Calculated properties

MoW3S8 in P-6m2, +1.2% biaxial strain parallel to (0001) | PBE+D3(BJ) | (0001) out-of-plane strain -0.394 %
Nb2TaCN2 in P3m1, +1% biaxial strain parallel to (0001) | DFT (PBEsol) | (0001) out-of-plane strain -0.317 %
GaBBi2 in P3m1, +0.8% biaxial strain parallel to (0001) | DFT (PBE) | (0001) out-of-plane strain -0.414 %
In4PAsSb2 in P3m1, -1.5% biaxial strain parallel to (0001) | r2SCAN meta-GGA | (0001) out-of-plane strain 0.793 %
GaIn3SbAs3 in R3m, +1% biaxial strain parallel to (0001) | DFT (PBE) | (0001) out-of-plane strain -0.517 %
ZnHgSeTe in R3m, -1.2% biaxial strain parallel to (0001) | DFT (PBE) | (0001) out-of-plane strain 0.826 %
AgK5S3 in P-62m, +0.5% biaxial strain parallel to (0001) | DFT (PBE) | (0001) out-of-plane strain -0.011 %
Mg4As2O9 in P-3c1, -2.4% biaxial strain parallel to (0001) | DFT (PBE) | (0001) out-of-plane strain 1.112 %
Al3P2As in P3m1, +0.8% biaxial strain parallel to (0001) | DFT (PBE) | (0001) out-of-plane strain -0.397 %
MoTaS2Se2 in P-6m2, -1.2% biaxial strain parallel to (0001) | PBE+D3(BJ) | (0001) out-of-plane strain 0.336 %
BiSbSe3 in R3m, +0.5% biaxial strain parallel to (0001) | PBE+D3(BJ) | (0001) out-of-plane strain -0.535 %
wurtzite GaP in P6_3mc, -0.75% biaxial strain parallel to (0001) | DFT (PBE) | (0001) out-of-plane strain 0.262 %
WSiC2 in P3m1, +1.5% biaxial strain parallel to (0001) | DFT (PBEsol) | (0001) out-of-plane strain -0.892 %
Al2GaInSe6 in R3, +1.2% biaxial strain parallel to (0001) | DFT (PBE) | (0001) out-of-plane strain -0.826 %
trigonal Se in P3221, -3.6% biaxial strain in the (0001) plane | PBE+D3(BJ) | (0001) out-of-plane strain 2.091 %
Ga3InCd2O8 in R-3m, +2.4% biaxial strain parallel to (0001) | DFT (PBEsol) | (0001) out-of-plane strain -1.779 %
GeBiGa3Te7 in P3m1, +1.5% biaxial strain parallel to (0001) | r²SCAN+rVV10 | (0001) out-of-plane strain -1.534 %
MgCd2ZnS4 in P3m1, +0.5% biaxial strain in the (0001) plane | DFT (PBEsol) | (0001) out-of-plane strain -0.402 %
AlTi3C2 in P6_3/mmc, -1.5% biaxial strain parallel to (0001) | DFT (PBEsol) | (0001) out-of-plane strain 0.723 %
Mo3TaS8 in P-6m2, +1.5% biaxial strain parallel to (0001) | PBE+D3(BJ) | (0001) out-of-plane strain -0.403 %
HfCdRb2Se4 in P-6m2, -0.75% biaxial strain parallel to (0001) | DFT (PBE) | (0001) out-of-plane strain 0.757 %
ZrS2 in P-3m1, -1.5% biaxial strain in the (0001) plane | PBE+D3(BJ) | (0001) out-of-plane strain 0.553 %
Hf4S7Se in P3m1, -2.25% biaxial strain parallel to (0001) | PBE+D3(BJ) | (0001) out-of-plane strain 0.775 %
Al2YLaO6 in R32, +1.6% biaxial strain parallel to (0001) | DFT (PBEsol) | (0001) out-of-plane strain -0.777 %